* CaPt₂Sn₂ (P4/nmm): DFT-r2SCAN theoretical band gap 0.00 eV